At the HSE06 level, TiAlBr2Cl4 in P-1 shows a magnetization M of 0.12 μB per atom.